Calculated properties

Task: estimate the rev-vdW-DF2 result for an ordered monolayer of the sulfonic acid C6H6O3S (R-SO3H → RSO3* + H*, R = phenyl, H* on a surface anion) on bare rutile GeO2(110) (remark: this kind of calculation missed its lab check; sensitive to the slab's thickness; at one density or more, not every molecule is bonded to the surface; at one density or more, protons moved, so the layer isn't quite the equation's product).
Answer: surface coverage that minimizes the energy per molecule (out of 2.8, 3.74 and 4.2) 2.80 molecules/nm²

Q: What does r²SCAN+rVV10 give for HfO2 in the polar orthorhombic Pca2_1 structure with S substituted on 1.56% of the anion sites (stress: 0, cell: Hf32O63S, polarization switching: homogeneous, path: via tetragonal) (remark: the tetragonal structure is no minimum here, so the path may pass by others)?
A: The volume per cation at the transition state is 33.54 Å3 and the calculated band gap E_g (at the transition state) is 4.23 eV.

Task: estimate the one-shot HSE06 on r²SCAN+rVV10 orbitals and geometries result for a slab model of the tetragonal ZrO2 (101) surface (P42/nmc, free-standing, 6 cation layers) (indexed on a 3.6 × 3.6 × 5.2 Å cell, bare, doped with 1 N for O and 1 F for O per 45 Å² cell, dopants in the outermost cation layer) (remark: the same calculation in r2SCAN+rVV10 missed its lab check).
Answer: segregation energy E_seg relative to the slab center (negative = favorable) -0.954 eV per N

Task: estimate the RPBE result for Mo on the Si site at the (131) twin boundary in C54 TiSi2 (area per solute 0.73 nm², axis convention a < b < c) (remark: not checked against measurements).
Answer: Rice-Wang change in work of separation per solute atom, solute at its most stable site on either fracture surface (negative if embrittling) 0.14 eV

Task: estimate the binary-encounter-Bethe (BEB) theory on Hartree-Fock orbitals with an ωB97M-V threshold result for gaseous Co(CO)(NO)(N2) (name: carbonyl(dinitrogen)(nitrosyl)cobalt) (remark: not checked against measurements; its ionization threshold is unsure; spin-contaminated).
Answer: ionization rate constant K_iz for Maxwellian electrons at T_e = 2 eV 4e-16 m³/s, ionization rate constant K_iz for Maxwellian electrons at T_e = 3 eV 2.2e-15 m³/s and ionization rate constant K_iz for Maxwellian electrons at T_e = 5 eV 1.2e-14 m³/s

Task: estimate the r²SCAN molecular dynamics result for one impact of a neutral 5 eV O atom on amorphous SiO2 with 1.4 free OH per nm² (incident along the normal, aimed at a point 0.1 Å from the highest Si atom, on a line that passes 1.28 Å from O at the top and 1.96 Å from H 0.1 Å above the top, slab at 0 K, at the moment of the greatest force on the projectile) (remark: one trajectory, not a mean; a learned potential made the glass).
Answer: net force on the projectile 14.2 eV/Å, projectile distance to the closest silicon atom 1.45 angstrom, signed depth of the projectile from the uppermost host atom (positive downward) -0.48 angstrom and projectile KE 0.83 eV

Q: What does rev-vdW-DF2 give for an ordered monolayer of the phosphonic acid C7H9O3P (R-PO(OH)2 → RPO3H* + ½ H2, R = benzyl) on unmodified ruthenium (0001) (coverage 3.97 molecules nm⁻², 2 per surface cell) (remark: this kind of calculation missed its lab check; such changes were mostly too negative)?
A: The Φ_coated − Φ_uncoated is -2.34 eV.

Task: estimate the r²SCAN+rVV10//rev-vdW-DF2 result for SiH3Cl adsorbed on Ni/Si-terminated NiSi(111) precovered with 0.6 iPr-dad per nm² (1.54 nm² cell, iPr-dad: 1,4-diisopropyl-1,4-diazabutadiene) (remark: the same calculation in rev-vdW-DF2 missed its lab check on clean surfaces; an adsorbed state may be short-lived; the clean surface's cell may differ in width).
Answer: ΔΔE_ads vs. clean surface (positive = weaker binding) -0.02 eV

Q: What does LDA on r²SCAN+rVV10 geometries give for ferroelectric t-PbTiO3(001) (P4mm) between (001)-oriented rhodium plates with no voltage across them (16-cation-plane film, TiO2-terminated at the bottom and PbO-terminated at the top, Rh (fcc) strained to the film in-plane lattice, sharp interfaces, single domain, polarization down, away from the top electrode) (remark: not checked against measurements; carriers spilled into the film in r2SCAN+rVV10, so barriers and fields reflect a pinned band edge, not the interface)?
A: The out-of-plane electric field in the film (negative when opposite to the polarization) is -3.7 MV/cm.

Q: What does r2SCAN give for titanium dioxide (TiO2) (P42/mnm) (rutile structure, shear on the (110) plane in the [001] direction, remaining stresses relaxed to zero) (remark: past the first instability in r2SCAN)?
A: The strain normal to the shear plane at 3.5% shear strain is 0.0 %, the strain normal to the shear plane at 7% shear strain is 0.2 %, the strain normal to the shear plane at 10.5% shear strain is 0.4 %, the strain normal to the shear plane at 14% shear strain is 0.8 %, the strain normal to the shear plane at 17.5% shear strain is 1.3 % and the strain normal to the shear plane at 21% shear strain is 2.0 %.

Task: estimate the transition-state theory on r²SCAN+rVV10 result for the etch step (*Si)2(*SiH)Ge(OH) + H2O(g) + H2O(g) → (*Si)2Ge(OH)2 + *SiH2 + H2O(g) (H2O breaking the Ge-Si dimer bond, with a second H2O as the proton's relay) on (100) surface of Si0.5Ge0.5 in the 2×1 reconstruction with one H at each end of every dimer (central Ge with r(Ge–O) = 1.81 Å and r(Ge–Si) = 2.40, 2.41, 2.46 Å before reaction, scissile bond 2.46 Å, A_cell = 1.22 nm²) (remark: this method missed its lab check on barriers; a lower path may exist; one random arrangement of the alloy; the saddle may be that of another motion).
Answer: log10 of the elementary-step rate constant in s⁻¹ from the adsorbed state at T = 25 °C -13.6, log10 of the elementary-step rate constant in s⁻¹ from the adsorbed state at T = 250 °C -2.6 and log10 of the elementary-step rate constant in s⁻¹ from the adsorbed state at T = 600 °C 3.2

Q: What does r²SCAN ΔSCF on r²SCAN+rVV10 geometries give for a surface Si atom (bonded to 3 N, and to C of the adsorbate; 0.2 Å below the adsorbate-free surface's top heavy atom) beside reacted SiHMe3 (split into C2H7Si (on N and Si) and CH3 (on Si)) on clean β-Si3N4(0001) slab (coverage 0.67 × 10¹⁴ cm⁻²) (remark: its lab check passed, but had no case like this; the surface is metastable, as it has a lower form; other products may be lower)?
A: The Si 2p3/2 binding energy (referenced to the vacuum level of the adsorbate-free surface, calibrated to one measured line) is 107.14 eV, the XPS chemical shift of Si 2p3/2 from the substrate component is 0.33 eV, the Si 2p3/2 CLS in the initial-state approximation, relative to the substrate peak is 0.25 eV and the final-state contribution to the Si 2p3/2 core-level shift relative to the substrate peak is 0.08 eV.